| Crystal | Symmetry | Case | Method | Remark | Result |
|---|---|---|---|---|---|
| zircon-type HfSiO₄ | - | La-on-Hf substitution neighboring antisite Si on the Hf sublattice, charge-state-specific ground-state geometry | HSE06 hybrid DFT | it may have changed its form; not checked against measurements | ΔE_form (-2% biaxial strain, (001) plane, q = -1, E_F at VBM) 84 meV |
| one Mg adatom on hydroxyl-covered α-Al₂O₃(0001) with a bridging OH coverage of 15.3 per nm² | - | without surface reaction | DFT (PBEsol) | the same calculation in r2SCAN+rVV10 missed its lab check | energy released on adsorbing a free atom from vacuum (positive if exothermic) 0.42 eV |
| aqueous reaction in which HO₂⁻, keeping its O-O bond, cleaves the Ti-N bond of Ti(OH)₃-NHTi(OH)₃, modelling the oxidized surface of a nitride of Ti | - | 3 additional explicit water molecules, 1 M etchant, pathway in which the metal first binds the incoming group | ωB97M-V/SMD//B3LYP-D4 | this method missed its lab check; the metal has fewer neighbors than in many solids, so may react far more easily than its film; the metal may hold too few waters; ωB97M-V's barriers on metals are below measured ones; forms with a further bridge, which can be much lower, were left out | activation free energy at 25 °C (largest rise from the reactants or any earlier minimum) 24.7 kJ/mol; log10 of the Eyring rate constant per bond (s⁻¹) at 25 °C and 1 M etchant 8.5 |
| hydroxylated wurtzite ZnO(0001), with 5.6 bridging OH per nm² | - | reaction O-Sn(NMe2)3* + H2O → O-Sn(NMe2)2(OH)* + HNMe2 (co-reactant's ligand exchange; following O-H* + Sn(NMe2)4 → O-Sn(NMe2)3* + HNMe2; the grafted Sn is bonded to one O and one OH of the surface), 1.08 nm² cell | HSE06-D3(BJ)//r2SCAN+rVV10 | not checked against measurements; the polar slab has an unscreened field | adsorption energy prior to reaction, negative for binding -1.28 eV; reaction energy with both reactants and products at infinite separation -0.11 eV; ΔE_rxn from the separated reactants to the separated products, at the most favourable site found -0.81 eV; reaction energy excluding product desorption (separated reactants to adsorbed products) -1.07 eV; product desorption energy 0.96 eV |
| hydroxylated α-cristobalite SiO₂(101) (single silanols, 4.9 OH/nm²) | - | reaction O-Ta(NMe2)4* + H2 → O-TaH(NMe2)3* + HNMe2 (co-reactant's ligand exchange; following O-H* + Ta(NMe2)5 → O-Ta(NMe2)4* + HNMe2; the grafted Ta is bonded to one O of the surface), periodic cell with a 1.63 nm² cross section | r2SCAN+rVV10 | - | E_HOMO − E_vac of the slab before the reaction step -5.08 eV; E_LUMO − E_vac of the slab before reaction -1.26 eV; Δμ_z per cell at the TS relative to the surface before reaction (z along the outward normal) 0.12 e Å |
| hexagonal La₂O₃(0001) hydroxylated to 10.0 OH/nm² | - | reaction O-Ti(NMe2)3* + H2O → O-Ti(NMe2)2(OH)* + HNMe2 (co-reactant's ligand exchange; following O-H* + Ti(NMe2)4 → O-Ti(NMe2)3* + HNMe2; the grafted Ti is bonded to one O and one OH of the surface), 1.20 nm² slab cell | transition-state theory on ωB97M-V//r2SCAN+rVV10 | r2SCAN+rVV10 missed its lab check on barriers; the barrier may be largely the molecule's release from another site | log10 of the rate constant in s⁻¹ from the adsorbed state at 100 °C 10.7; log10 of the rate constant in s⁻¹ from the adsorbed state at 200 °C 11.2; log10 of the rate constant in s⁻¹ from the adsorbed state at 300 °C 11.6; log10 of the rate constant in s⁻¹ from the adsorbed state at 400 °C 11.8 |
| amorphous Ga-Zn-O (Ga:Zn = 1:1) containing one interstitial O₂ molecule | - | charge -2, as a peroxide ion, with O bonded to Zn at 1.98 Å, Zn at 1.98 Å, and O bonded to Zn at 2.01 Å, Zn at 2.03 Å, Zn at 2.48 Å | r2SCAN meta-GGA | a learned potential made the glass | O–O bond distance 1.495 Å; ω_max of the defect (harmonic, host fixed) 857 1/cm; average Bader charge of those O atoms -0.71 e |
| W on Ga's site near the interface of amorphous SiO2 on β-Ga2O3(-201) | - | 2.6 Å into the β-Ga2O3 from interface 1 | r2SCAN meta-GGA | one site in one model | (+3/+2) charge-state transition level above the valence-band edge of β-Ga₂O₃ 1.05 eV; (+2/+1) charge-state transition level above the valence-band edge of β-Ga₂O₃ 2.30 eV |
| prereaction complex for the ligand exchange SiH₃N(CH₃)₂(g) + BBr₃(g) → SiH₂BrN(CH₃)₂(g) + BHBr₂(g) | - | spin multiplicity 1 | PW6B95-D3(BJ)//ωB97X-D3(BJ) | not checked against measurements | ΔH(298 K) relative to separated reactants -107.7 kJ/mol |
| nitrided SiO₂ film on the polar 4H-SiC surfaces | - | C atom (bonded to 2 H at 1.09 Å and 2 Si at 1.93 to 1.97 Å; bonded to the added H; 1.3 Å into the amorphous SiO2 from the interface at the Si face (0001) of 4H-SiC) at interstitial H (charge 0; spin moment 1 μB; 1.5 Å into the amorphous SiO2 from the interface at the Si face (0001) of 4H-SiC) in a stack | HSE06 ΔSCF | atoms' shifts narrowly missed their lab check; one small model of the interface; the mean of any spin-split line; includes a wider rearrangement of the stack; atoms move off their sites | defect-induced shift in the C 1s binding energy of the same atom -0.01 eV |
| the reaction RhCl(CO)2* → RhCl(CO)* + CO* on Rh(211) precovered with 3.7 Si per nm² | - | 1.07 nm² cell | r2SCAN+rVV10//rev-vdW-DF2 | the same calculation in rev-vdW-DF2 missed its lab check on clean surfaces' barriers; the slab's lower magnetic state isn't used | transition-state energy referenced to the vapour-phase reactant -5.05 eV |
| monoclinic HfO₂ | P2₁/c | Ti-on-Hf substitution neighboring a Zr-on-Hf substitution, charge -1, spin 1/2, about C1 symmetry, nucleus: Zr with 7 O at 2.03 to 2.29 Å, part of the defect, 3.85 Å from the atom with the most spin | HSE06 hybrid DFT | hardly checked against measurements for such a metal; the isotropic part is numerically unsure by about 3 MHz; the isotropic part lacks core polarization | a_iso(⁹¹Zr) -0.15 MHz |
| zircon (ZrSiO₄) | - | interstitial H neighboring interstitial H, charge -1, spin 1/2, about C1 symmetry, nucleus: O with 1 Si at 1.61 Å and 2 Zr at 2.22 to 2.23 Å, 2.23 Å from the atom with the most spin | DD-PBE0 on HSE06 geometries | this charge is never the stable one; the sign means little, as η is near 1 | eQV_zz/h at the ¹⁷O nucleus -2.63 MHz |
| Ta-Al compound TaAl₃ | I4/mmm | D0₂₂ type, tensile loading along [100] superimposed on 2 GPa hydrostatic tension held fixed, remaining stresses relaxed, stress and strain referred to the hydrostatically stretched state | r2SCAN meta-GGA | past the first instability in r2SCAN | ΔH at tensile strain ε = 13.8% 170.7 meV per atom; ΔH at tensile strain ε = 15% 197.1 meV per atom; ΔH at tensile strain ε = 15.6% 210.0 meV per atom; ΔH at tensile strain ε = 16.2% 222.3 meV per atom; ΔH at tensile strain ε = 17.5% 210.9 meV per atom |
| aqueous cleavage of the Si-N bond of Si(NHSiH₃)₂(NH₂)-NH₂ (a cluster model of silicon nitride) by the HO₂⁻ anion with its O-O bond intact | - | 3 extra explicit H2O, [etchant] = 1 M, associative pathway | PBE0-D3(BJ)/SMD//B3LYP-D4 | this method missed its lab check | Gibbs free energy of the reactant complex relative to the separated reactants at 25 °C 15.1 kJ/mol; first transition-state free energy referenced to the reactants at infinite separation (silicon–oxygen bond formation, 25 °C) 38.5 kJ/mol; Gibbs free energy of the first intermediate (adduct) relative to the separated reactants at 25 °C 25.7 kJ/mol; ΔG‡(TS2, H transfer) measured from the separated reactants at 25 °C 32.6 kJ/mol; second-intermediate free energy referenced to the free reactants (adduct, 25 °C) 14.7 kJ/mol; ΔG(INT3, adduct) vs. separated reactants at 25 °C 16.8 kJ/mol |
| amorphous 2:3:1 indium-gallium-zinc oxide | - | In atom (bonded to 6 O; 3.71 Å from the defect) at an O vacancy (charge 0; the missing O was bonded to 1 In and 2 Ga; nearest metals In at 1.6 Å, Ga at 1.8 Å, Ga at 2.1 Å, In at 2.9 Å and In at 3.6 Å) | r2SCAN meta-GGA | not checked against measurements; a learned potential made the glass; with the core hole its sign may differ | initial-state In 1s binding energy relative to the average for indium in the defect-free film -0.27 eV; initial-state In 1s core-level shift (CLS) from the same atom's binding energy in the pristine structure 0.01 eV |
| amorphous oxide of In and Zn in the atomic ratio 1:3 | - | Zn atom (bonded to 4 O; 3.11 Å from the defect) at an O vacancy (charge 0; the missing O was bonded to 2 In and 2 Zn; nearest metals Zn at 1.8 Å, In at 2.2 Å, In at 2.2 Å, Zn at 2.4 Å and Zn at 3.1 Å) | HSE06 on r2SCAN geometries | such values missed their lab check; a learned potential made the glass; it may ionize in a larger cell | C_Q (e²qQ/h) of ⁶⁷Zn -18.5 MHz |
| bilayer of ZrSSe (Se-Zr-S from the bottom) on ZrSSe (S-Zr-Se from the bottom) sliding from AbC AcB to AbC BaC stacking | - | sites labeled bottom to top, uppercase for anions and lowercase for cations | r2SCAN+rVV10 | not checked against measurements | fixed lattice constant (a = a_monolayer) 3.733 Å; unsigned potential step across a free-standing ZrSSe layer on this lattice 0.072 V; change in the electrostatic potential rise from the vacuum below to the vacuum above -142.5 mV; switchable out-of-plane polarization P_2D (half the absolute change in dipole per area) 0.631 pC/m; interlayer binding energy 16.57 meV/Å²; interlayer sliding barrier 13.24 meV per unit cell |
| WSe₂ (6 layers) in stacking configuration AbA→BcB→CaC→AbA→BcB→AbA | - | sites labeled bottom to top, uppercase for anions and lowercase for cations | r2SCAN+rVV10 | - | fixed lattice constant (a = a_monolayer) 3.303 Å; change in electrostatic potential from the bottom vacuum to the top vacuum -146.8 mV; out-of-plane 2D polarization (positive upward) -1.3 pC/m |
| 4H-SiC | - | N-on-C substitution neighboring an O-on-C substitution, one C(h) and one C(k) site, total magnetic moment 1 μB in charge state 0 and 0 μB in charge state -1, metastable configuration for charge 0 | HISS | one charge is never the lowest (negative U); it has rearranged away from the named sites; such values missed their lab check | Franck–Condon relaxation energy in charge state 0 after a vertical transition from charge state -1 0.67 eV |
| wurtzite AlN | - | Ca-on-Al substitution neighboring a Mg-on-Al substitution, charge 0, spin 1, about Cs symmetry, nucleus: N with 4 Al at 1.86 to 1.90 Å, 2.79 Å from the atom with the most spin, mean of 2 alike | DD-PBE0 on HSE06 geometries | the ground state is unsure; the sign means little, as η is near 1 | quadrupolar coupling constant C_Q for nitrogen-14 -0.18 MHz |
| amorphous InGaZnO4 | - | In atom (bonded to 6 O; 3.92 Å from the defect) at an O vacancy (charge +2; the missing O was bonded to 1 In, 1 Ga and 2 Zn; nearest metals Zn at 1.9 Å, Ga at 2.0 Å, Zn at 2.4 Å, In at 2.5 Å and Ga at 3.2 Å) | HSE06 on r2SCAN geometries | such values missed their lab check, which had only other elements; a learned potential made the glass | ¹¹⁵In C_Q -133 MHz |
| clean W(110) surface after addition of 7.1 Cl/nm² | - | recoil ejection of WCl from the surface, outward-normal kick to the whole WCl group incl. shared ligands, 10 W-W, 1 W-Cl and 2 Cl-W bonds to the surface, W 1.93 Å below the highest atom, 0.85 nm² cell, 0 K | r2SCAN molecular dynamics | not checked against measurements | est. post-escape outward K.E. of WCl (recoil energy 12.68 eV) 0.12 eV; est. post-escape outward K.E. of WCl (recoil energy 13.38 eV) 0.78 eV; est. post-escape outward K.E. of WCl (recoil energy 14.81 eV) 2.27 eV |
| zinc-blende CdTe | - | interstitial Cl | r2SCAN+rVV10 with HSE06 band edges | a lower state may be missing | most positive thermodynamically stable charge state 1 e; lowest stable net charge -1 e |